First-principles data

AlGaN3Y [P63mc, no. 186] was studied in PBEsol, where its long-wavelength refractive index n∞ averaged over polarisation directions equals 2.534 and its optical anisotropy Δn (ne − no) equals -0.129.

Within r2SCAN, NbPdWZr [Immm, no. 71] (-2% uniaxial strain along [010]) is found to have a DOS near EF (about ±0.2 eV) of 0.702 states/eV per atom, a strain energy per atom of 3.101 meV/atom and a uniaxial stress (tension positive) of -3.177 GPa.

Al2Se4Te [I4/m, no. 87] (-1% uniaxial strain along [110]) was studied in SOGGA, where its atomic volume equals 24.1 Å³ per atom.

Within Stillinger-Weber (force field), Hg3SeTe3Zn [Pmm2, no. 25] (+2.4% biaxial strain in the (001) plane, other dimensions held) (remark: without LO-TO splitting) is found to have a highest Γ-point phonon frequency of 248 cm⁻¹.

GaPtV [P63/mmc, no. 194] was studied in r2SCAN (remark: not the ground state; doubtful; without LO-TO splitting), where its highest Γ-point phonon frequency equals 242 cm⁻¹.

MgCdZnTe2Se [C2] was studied in RS-DDH, where its calculated energy gap equals 2.20 eV.

As2NbSi2Ti [P4mm, no. 99] was studied in PBEsol, where its bulk modulus equals 152 GPa.

Within r2SCAN, AuLaPdPt [Pmmm, no. 47] is found to have a bulk resistivity at room temperature of 14.4 μΩ-cm.

Within r2SCAN, BrCsIK [R3m, no. 160] (+2% uniaxial strain along [0001], other dimensions held) is found to have a calculated direct band gap of 4.317 eV.

Within PBEsol, CaHf2O6Sr [Pmc21, no. 26] is found to have a minimum optical phonon frequency ω_min at the Γ point (imaginary modes negative) of 84.43 cm⁻¹, a one-third of the trace of the high-frequency dielectric tensor of 4.476 and a long-wavelength refractive index n∞ averaged over polarisation directions of 2.116.

BaMgTe2 [R3m, no. 160] was studied in TASK, where its hole conductivity effective mass (directional harmonic mean) equals 0.392 m_0.

Within PET-OMat-S (machine-learned potential), W6PtGa [Pm-3] is found to have a minimum optical phonon frequency ω_min at the Γ point (imaginary modes negative) of 87.51 cm⁻¹.

AsSc2Te [P63/mmc, no. 194] was studied in LDA, where its DOS near EF (about ±0.2 eV) equals 0.549 states/eV per atom.

Within PET-OMAD-S (machine-learned potential), In3Ga2P4Sb [R3m] is found to have a minimum optical phonon frequency ω_min at the Γ point (imaginary modes negative) of 27.76 cm⁻¹.

Li5TaO5 [C2/m] was studied in PBEsol, where its atomic volume equals 9.6 Å³ per atom.

Within PET-OMat-S+D3(BJ) (machine-learned potential), Ga4InP5 [I-4m2, no. 119] is found to have an atomic volume of 21.2 Å³ per atom.